DFT results

C₂₂H₁₈CuN₂O₁₈Yb₂ (P-1, No. 2) / hybrid DFT (HSE06) / computed Eg: 3.89 eV